Q: What does r²SCAN give for Al₄InTi₃N₈ in P3m1?
A: The total magnetic moment per atom is 0.2 μB/atom.

Task: estimate the r²SCAN result for the (112̄0) Al₂Co₂Ti surface in R3m (4.1 Å film) (remark: doubtful: the cells may differ in a second way, such as a distortion that only some of them made, so their differences needn't come from the stated change).
Answer: total magnetic moment per atom 0.4 μB/atom

Task: estimate the HSE06 result for a (001) film of InTi (about 10 Å thick ({10-10} on the underlying hexagonal axes), with Au for the outermost In) (remark: doubtful: the run may have ended in a false, metastable or unconverged electronic or spin state).
Answer: total magnetic moment per atom 0.5 μB/atom

Q: What does HSE06 give for Co₄Nb₂VHf₅ in I4/mmm?
A: The total magnetic moment per atom is 0.5 μB/atom.

Task: estimate the PBEsol result for CoMo₅Fe in Amm2.
Answer: total magnetic moment per atom 0.6 μB/atom

Task: estimate the HSE06+D3(BJ) result for a sheet of TiVPtSe6 in Cm (1 layer) (remark: doubtful: the run may have ended in a false, metastable or unconverged electronic or spin state).
Answer: total magnetic moment per atom 0.1 μB/atom

Q: What does v2-sregTM give for ordered Fe₃Al₀.₅Ga₀.₅ in Amm2?
A: The total magnetic moment per atom is 1.7 μB/atom.

Task: estimate the r²SCAN result for Mn₃Mo₂CrFe₆ in Immm (remark: doubtful).
Answer: total magnetic moment per atom 1.5 μB/atom

Task: estimate the r²SCAN result for Al₃GdLa₂F₁₈ in Immm.
Answer: total magnetic moment per atom 0.3 μB/atom

Task: estimate the r²SCAN+D3(BJ) result for NpSeO₅ in P2₁/m.
Answer: total magnetic moment per atom 0.1 μB/atom

Task: estimate the PBEsol result for the (101̄0) MnBaP₂S₈ surface in P3̄ (10.0 Å film).
Answer: total magnetic moment per atom 0.2 μB/atom

Q: What does HSE06 give for the (100) VTiNb₂O₈ surface in Cmmm (9.9 Å film)?
A: The total magnetic moment per atom is 0.2 μB/atom.